Simulation summary

compound, space group, functional, result, experimental value
Al2O3, P21/m, r2SCAN shifted to the HSE06 gap, refractive index at long wavelengths 1.64; electronic permittivity 2.70; refractive index at 589 nm 1.66; birefringence at long wavelengths 0.023; birefringence at 589 nm 0.023; Abbe number 73, "Al2O3 (corundum, R-3c): size of the birefringence = 0.008 (single crystal, visible); Al2O3 (phase not stated): refractive index = 1.768 (wavelength and polarisation not clearly stated), electronic permittivity = 3.1"
cubic Fr2H6Pt, "Fm-3m, cubic", HSE, calculated band gap 4.9 eV, -
rhombohedral Au4In2LaMg, "R-3m, rhombohedral", r²SCAN, "electrons per atom (filled shells, In 5s) 1.4; band centre from the Fermi level (filled shells, In 5s) -5.84 eV; electrons per atom (filled shells, In 5p) 2.5; band centre from the Fermi level (filled shells, In 5p) -3.24 eV", -
Cu2HgGeSe2S2, C2, GW (G0W0@HSE06), quasiparticle weight at valence top 0.74; quasiparticle weight at conduction bottom 0.78, -
hexagonal GeRh3Zr2, "P6_3/mmc, hexagonal", r²SCAN, calculated band gap 0.0 eV, -
rhombohedral C2Sc2Zr, "R-3m, rhombohedral", r²SCAN, quadrupole coupling size (Zr) 6.78 MHz; highest NQR line (Zr) 2.03 MHz; field gradient Vzz (C) 0.31 ×10²¹ V/m²; field gradient's asymmetry (C) 0.00, -
SrCu6Ge2, P4/mmm, r²SCAN, "electrons per atom (filled shells, Cu 3d) 9.8; band centre from the Fermi level (filled shells, Cu 3d) -3.08 eV; electrons per atom (filled shells, Ge 4s) 1.6; band centre from the Fermi level (filled shells, Ge 4s) -8.82 eV; electrons per atom (filled shells, Ge 4p) 3.5; band centre from the Fermi level (filled shells, Ge 4p) -3.03 eV", -
orthorhombic Fr2InKSb2, "Ibam, orthorhombic", r2SCAN+rVV10, "band centre from the valence band top (filled shells, Sb 5s) -8.10 eV; electrons per atom (filled shells, Sb 5p) 4.2; band centre from the valence band top (filled shells, Sb 5p) -1.06 eV", -
tetragonal Nb3ReTa4, "P4/mmm, tetragonal", r²SCAN, nearest neighbours (Ta–Re) 2.78 Å; nearest neighbours (Ta–Nb) 2.83 Å, -
orthorhombic Co2CuLa6, "Immm, orthorhombic", r²SCAN, "electrons per atom (filled shells, La 5d) 2.4; band centre from the Fermi level (filled shells, La 5d) -1.50 eV; electrons per atom (filled shells, La 4f) 0.2; band centre from the Fermi level (filled shells, La 4f) -1.27 eV; electrons per atom (filled shells, Co 3d) 7.9; band centre from the Fermi level (filled shells, Co 3d) -1.62 eV", -
AgWO4, P2/c, r²SCAN, Curie Weiss temperature -48 K, -
monoclinic Ge2Hf2Rh, "C2/m, monoclinic", r²SCAN, permittivity at 633 nm (ε1) 8.7; permittivity at 633 nm (ε2) 21, -
monoclinic AlScZn4, "C2/m, monoclinic", r²SCAN, formation energy -0.3 eV/atom, -
orthorhombic Br4Cl2CoCs2, "Immm, orthorhombic", r2SCAN+U+rVV10, states at the Fermi level 0.32 per eV per atom, -
Na2OsO5, Cc, r²SCAN, bulk over shear modulus 2.38; longitudinal sound speed 3.28 km/s; transverse sound speed 1.70 km/s; mean sound speed 1.91 km/s; Debye temperature 236 K; minimum lattice thermal conductivity 0.64 W/(m K), -
tetragonal Ca2InNRu, "P4/mmm, tetragonal", r²SCAN, colour CIELAB (L*) 85; colour CIELAB (a*) 0.00; colour CIELAB (b*) 1; colour CIELAB (C*) 1, -